formula; symmetry; system; method; remark; result
amorphous multicomponent oxide with In, Ga and Zn cations in a mole ratio of 5:1:6; -; "O atom (bonded to 1 Ga and 3 Zn; 3.63 Å from the defect) at interstitial H (charge -1; as H on metal; nearest metals Zn at 1.6 Å, Zn at 1.7 Å, In at 3.1 Å, In at 3.4 Å and Zn at 3.4 Å)"; LAK on r2SCAN geometries; "such values missed their lab check; a learned potential made the glass; usually not the lowest form at this charge; includes a lasting rearrangement of the glass"; ¹⁷O QCC (C_Q) -2.70 MHz
bare wurtzite ZnO(10-10); -; "N atom (in C9H17N2Zr; bonded to 2 C and Zr, and to Zn of the surface; one of 2 alike) of the adsorbed product of the step ZrCp(NMe2)3 → Zr(C5H5)(NMe2)2* + NMe2*, coverage 0.75 per nm²"; PBEsol ΔSCF on r2SCAN+rVV10 geometries; "its lab check passed, but had no case like this; the product may have lower forms"; EB(N 1s) (adsorbate-free surface E_vac = 0, calibrated to one experimental line) 403.77 eV
wurtzite BeO; P63mc; Se on O's site; HSE06; "a further charge may be stable; the carriers may be the host's own"; lowest value of q among the stable charge states -2 e
AlN(0001) with three F for every four top Al atoms; -; recoil ejection of AlF2 from the surface, AlF2 kicked as a unit along the outward surface normal, shared ligands included, bound by 3 Al-N and 2 F-Al bonds, Al 1.69 Å below the topmost atom, 1.00 nm² supercell, T = 0 K; r²SCAN; not checked against measurements; frozen-fragment dissociation energy for loss of neutral AlF2 13.87 eV
β-Si3N4(0001) surface with 6.0 OH and 6.0 NH groups per nm²; -; intact adsorbed AlEt3, coverage = 0.67/nm2; r2SCAN on r2SCAN+rVV10 geometries; the surface is metastable, as it has a lower form; change in vacuum level on adsorption (after minus before) 0.11 eV
amorphous multicomponent oxide with In, Ga and Zn cations in a mole ratio of 5:1:3; -; mean spectrum of 8 random O atoms, pristine, quenched model 5, 1 eV broadening, energies calibrated against the measured ZnO peak; r2SCAN with half a core hole; "such values missed their lab check; a learned potential made the glass"; "O K-edge absorption onset at a cross section of 0.25 Mb 531.66 eV; center of gravity of the O K-edge absorption from 528 to 548 eV 538.69 eV; E_peak of the O K-edge absorption (single peak) 537.0 eV"
amorphous Ga-Zn oxide (Ga:Zn = 2:1); -; "O atom (bonded to 2 Ga and 1 Zn; 3.95 Å from the defect) at interstitial H (charge -1; as H on metal; nearest metals Ga at 1.5 Å, Zn at 2.2 Å, Ga at 2.7 Å, Ga at 3.2 Å and Zn at 3.7 Å)"; r²SCAN; "such values missed their lab check; a learned potential made the glass; usually not the lowest form at this charge"; "¹⁷O QCC (C_Q) -4.99 MHz; asymmetry ηQ of the quadrupole coupling tensor 0.85"
Ni3Si; Pm-3m; Na migration by the vacancy mechanism, on Ni's site, paired with a vacancy of Ni; r²SCAN; not checked against measurements; impurity–vacancy binding energy (positive if attractive) 0.55 eV
Ru(0001), with a full layer of H in fcc hollows; -; "N atom (bonded to H, C and Si; one of 2 alike) of intact adsorbed SiH2(NHtBu)2, coverage 0.63 per nm²"; r2SCAN ΔSCF on r2SCAN+rVV10 geometries; "not checked against measurements; at best metastable, as a reacted form is lower"; "core-level N 1s binding-energy shift (relative to N bonded to H, C and Si in gaseous SiH2(NHtBu)2, after adding the adsorbate-free surface's work function) -0.75 eV; initial-state part of the N 1s shift (relative to N bonded to H, C and Si in gaseous SiH2(NHtBu)2, after adding the adsorbate-free surface's work function) 1.27 eV; final-state (screening) part of the N 1s shift (relative to N bonded to H, C and Si in gaseous SiH2(NHtBu)2, after adding the adsorbate-free surface's work function) -2.02 eV"
SiH3Cl* → SiH2Cl* + H* step on a CoSi(100) slab with Co/Si termination and 2.6 acac per nm² already adsorbed; -; 1.56 nm² cell, acac: acetylacetonate; r2SCAN+rVV10//rev-vdW-DF2; "the same calculation in rev-vdW-DF2 missed its lab check on clean surfaces' barriers; the barrier may be too high, as the path starts above the reactants' lowest state; the slab's lower magnetic state isn't used; the clean surface's cell may differ in width"; ΔETS relative to the clean surface (gas-phase reference for both) 1.08 eV
wurtzite gallium nitride; -; substitutional beryllium impurity at the gallium site neighboring a substitutional manganese impurity at the gallium site, charge +1, Cs symmetry, local vibrational mode: the highest of 3 found about its light atoms, in a phonon gap; RPBE at r2SCAN's lattice; its lab check passed, but had no case like this; harm. freq. 465 cm⁻¹
reaction MoCp2Cl2* → Mo(cyclo[CCHCHCHCH])CpCl2* + H* on Mo(110) precovered with 9.1 NH per nm²; -; supercell area of 1.75 nm²; RPBE//rev-vdW-DF2; "the layer has a lower arrangement that the search missed; the layer rearranges into a higher form than its reference, and a lower one may exist; the barrier may be too low, as DFT didn't follow the whole path; it binds differently on the clean surface"; ΔETS relative to the clean surface (gas-phase reference for both) 2.38 eV
rhombohedral lanthanum aluminate; -; interstitial tantalum; r²SCAN; "the spin is unsure; a lower state may be missing; the guest may have taken a host atom's site"; "unpaired electron number in the q = +5 state 0.0; unpaired electron number in the q = +4 state 1"
amorphous multicomponent oxide with In, Ga and Zn cations in a mole ratio of 1:4:1; -; O atom (bonded to 1 In and 2 Ga at 1.81 to 2.08 Å), undefected host, quenched structure no. 5; r²SCAN; "such values missed their lab check; a learned potential made the glass"; "¹⁷O QCC (C_Q) 5.15 MHz; asymmetry ηQ of the quadrupole coupling tensor 0.23"
GeSe (amorphous); -; reaction Ge-Ge + H2O → Ge-OH + H-Ge of one molecule with one Ge-Ge bond, bond length 2.59 Å, site chosen for a low transition state and low product, attacked atom Ge (2 Se, 1 Ge), leaving atom Ge (3 Se, 1 Ge, at 107°, 116° and 122° to the bond); r2SCAN on r2SCAN+rVV10 geometries; "the same calculation in r2SCAN+rVV10 missed its lab check on reaction energies; a learned potential made the glass"; energy of reaction from the separated gas molecule and glass, negative when energetically favored 0.30 eV
bare Ge(100) in the p(2×2) buckled-dimer reconstruction; -; "Ta atom (in C8H24N4Ta; bonded to 4 N, and to Ge of the surface) of reacted Ta(NMe2)5 (split into C8H24N4Ta (on Ge) and C2H6N (on Ge)), coverage = 0.78/nm2"; r2SCAN ΔSCF on r2SCAN+rVV10 geometries; "its lab check passed, but had no case like this; its calibration, in a metal, may not carry over; other products may be lower; less sure, as electrons probably drifted into a level that the hole pulls down; less sure for a transition metal in a compound"; EB(Ta 4f7/2) (adsorbate-free surface E_vac = 0, calibrated to one experimental line) 29.40 eV
bare Pt(111); -; "C atom (in C4H10AlO; bonded to 3 H and Al) of the adsorbed product of the step AlMe2(OiPr) → AlMe(OiPr)* + Me*, coverage 0.94 per nm²"; r2SCAN ΔSCF on r2SCAN+rVV10 geometries; "not checked against measurements; the program warned about the relaxation's electronic state; the product may have lower forms"; "C 1s CLS (reference: C bonded to 3 H and Al in gas-phase Al(CH3)2(OiPr), work function φ of the adsorbate-free surface added) -0.91 eV; initial-state part of the C 1s shift (relative to C bonded to 3 H and Al in gaseous AlMe2(OiPr), after adding the adsorbate-free surface's work function) 1.10 eV; final-state (screening) part of the C 1s shift (relative to C bonded to 3 H and Al in gaseous AlMe2(OiPr), after adding the adsorbate-free surface's work function) -2.01 eV"
adsorbate-free NiAl(110); -; ordered monolayer of the thiol C6H5F9S (R-SH → RS* + ½ H2, R = 1H,1H,2H,2H-perfluorohexyl), surface density 3.46 molecules per nm², 2 in each cell; optB88-vdW on rev-vdW-DF2 geometries; not checked against measurements; energy of reaction per attached molecule starting from the unfunctionalised substrate and the gas (negative if downhill) -1.79 eV
low quartz (silica); -; substitutional germanium impurity at the silicon site neighboring interstitial potassium, charge 0, spin 1/2, about C1 symmetry, nucleus: O with 1 Si at 1.59 Å, 1 Ge at 1.90 Å and 1 K at 2.56 Å, 1.9 Å from the atom with the most spin; PBEsol on HSE06 geometries; this charge is never the stable one; "¹⁷O isotropic hyperfine coupling constant -141 MHz; ¹⁷O anisotropic hfi parameter (A∥ − a)/2 -25.1 MHz; CQ(¹⁷O) -4.18 MHz; N↑ − N↓ in the atom's Voronoi cell 0.168 electrons"
cubic gallium phosphide; -; substitutional cadmium impurity at the gallium site neighboring a gallium monovacancy, lowest formation energy configuration for each q; r²SCAN; "the pair may not be bound; not checked against measurements"; "relaxation volume for q = -3, EF at the VBM -4.1 Å^3; V_rel (q = -3, EF = CBM) 5.1 Å^3; lowest (most negative or least positive) strain derivative of the formation energy among defect orientations, (001) biaxial tension, charge state -3, Fermi level at the valence band maximum -3 meV/%; upper bound over defect orientations of the formation energy change per unit tensile biaxial strain in the (001) plane, charge -3, Fermi level at VBM 83 meV/%; lowest slope of formation energy vs. tensile strain among defect orientations, uniaxial stress along [110], charge -3, Fermi level at the valence band maximum -10 meV/%; maximum strain derivative of the defect formation energy over orientations, uniaxial tension along [110], charge state -3, Fermi level at the VBM 93 meV/%"
IrCl(CO)3* → IrCl(CO)2* + CO* on Ir(111) with 5.8 CO/nm² preadsorbed; -; supercell area of 1.03 nm²; optB88-vdW//rev-vdW-DF2; "the same calculation in rev-vdW-DF2 missed its lab check on clean surfaces' barriers; the layer rearranges into a higher form than its reference, and a lower one may exist"; "reaction barrier measured from the adsorbed reactant 0.27 eV; TS energy vs. gas-phase reactant -2.12 eV; ΔETS relative to the clean surface (gas-phase reference for both) 1.09 eV"
TiRuP; P-62m, #189; (10-10)-oriented single crystal, current direction [0001], completely diffuse boundary scattering at the surfaces; RPBE + a Boltzmann size-effect model; "not checked against measurements; its bulk resistivity comes from a calculation that missed its lab check; the phonons aren't converged; the lattice has imaginary phonons at 295 K in one or more functionals; the mean free path is too short for Boltzmann transport to be reliable"; "line resistivity at 295 K (5 nm CD, aspect ratio 1) 206 uOhm cm; line resistivity at 295 K (10 nm CD, aspect ratio 1) 202 uOhm cm; line resistivity at 295 K (20 nm CD, aspect ratio 1) 200 uOhm cm"
interstitial H near the Al2SiO5/GaN(0001) interface; -; N-face (000-1) GaN against a-Al2SiO5, interface 2, 2.3 Å into the amorphous side, neighbours 2 O (charge +1) or 1 Al (charge -1); r²SCAN; "one site in one model; a metastable level in HSE06; the H stays a proton, with its electrons on the stack's own atoms; the same calculation in HSE06 missed its lab check"; defect transition level (0/-1) above EV of GaN 0.51 eV
vacancy-compensated Er-doped Pca2₁ Hf0.5Zr0.5O2, Er on 6.25% of cation sites and vacancies on 1.56% of O sites; -; εxx = εyy = 0% referred to the polar phase's (001) plane, this phase's own lowest-energy orientation, one SQS realization, Hf15Zr15Er2O63; GGA-PBEsol; not checked against measurements; energy relative to the polar orthorhombic Pca2_1 film 0.0 meV per formula unit
Si vacancy containing added H near the interface of Si4O5N2 with the (001) face of Si; -; 1.0 Å on the silicon side of interface no. 1; r²SCAN; "one site in one model; the passivant doesn't stay bonded at the defect; the defect moves or rebonds away from this site; not checked against measurements"; reaction energy ΔE for passivation with a reservoir of H2 molecules (Fermi level in the middle of the silicon band gap, negative when exothermic) -0.97 eV
4H-silicon carbide; -; silicon antisite on the carbon site neighboring a substitutional titanium impurity at the silicon site, lowest formation energy configuration for each q; HSE06; not checked against measurements; "E(-/0) - E_VBM 2.93 eV; pressure coefficient of the (0/-1) transition level relative to the valence band maximum 9 meV/GPa; pressure derivative of the (0/-1) level depth below the conduction-band minimum -7 meV/GPa"
ScAl; Pm-3m; -; RPBE on rescaled r2SCAN geometries; not checked against measurements; bulk ballistic G/A along [111] (T = 300 K) 0.382 ×10¹⁵ S/m²
Ni interstitial in a-Y2Si2O7; -; charge q = 0, average of all cells; DD-PBE0 on r2SCAN geometries; "not checked against measurements; a learned potential made the glass; an electronic state is unsure; may be too low, as a lower state was found"; migration energy barrier to a distance of 10 Å, referenced to the lowest site 1.67 eV
zinc-blende InP; F-43m; P on In's site next to P on In's site, charge -1, spin 1/2, about C1 symmetry, nucleus: In with 4 P at 2.55 to 2.57 Å, 3.74 Å from the atom with the most spin; HSE06; this charge is never the stable one; "N↑ − N↓ in the atom's Voronoi cell 0.024 electrons; s-projected spin magnetization within the atom's PAW sphere 0.008 electrons; site-projected net spin of p character (PAW sphere) 0.008 electrons; d-orbital spin population in the atom's PAW sphere 0.005 electrons"
YAl3N4; Cm, #8; substitutional strontium impurity at the aluminum site, ordered compound, not a random alloy, Wyckoff site 2a, 4 × N at d_avg = 1.96 Å; HSE06; "a lower state may be missing; a charge may not be stable; a further charge may be stable; not checked against measurements"; highest stable charge state 1 e
aqueous cleavage of the Si-Si bond of Si(OH)F-Si on an edge of a ten-atom silicon cage capped with H, as on a (100) face (a cluster model of silicon), by HF2⁻ with NH4⁺; -; 3 extra explicit H2O, [preassociated etchant] = 1 M, associative mechanism; ωB97M-V/C-PCM//B3LYP-D4; this method missed its lab check; "ΔGRC relative to isolated reactants (T = 25 °C) 18.3 kJ/mol; relative Gibbs free energy of TS1 (Si-F bond forming and 2 H transfers, 25 °C, separated reactants set to zero) 45.4 kJ/mol; ΔG of the first intermediate (adduct) vs. separated reactants at 25 °C 16.1 kJ/mol; free energy of the second transition state (Si–Si bond breaking) with respect to the isolated reactants at 25 °C 41.9 kJ/mol; ΔG of the second intermediate vs. separated reactants (bond broken, new group bound to the center, 25 °C) 36.5 kJ/mol; G(product complex) − G(separated reactants) at 25 °C -108.0 kJ/mol"
fluorinated β-Ga2O3 (010) surface with an F coverage of 11.6 nm⁻²; -; reaction Ga(acnac)2* + F* + Hacnac(g) → Ga(acnac)3* + HF(g) (acnac = 4-iminopent-2-en-2-olate) at a top Ga atom (originally bonded to 3 F and 2 O), 1.37 nm² supercell; RPBE//r2SCAN+rVV10; "not checked against measurements; a state may be metastable; the surface is metastable, as it has a lower form"; reaction energy of ligand uptake 0.38 eV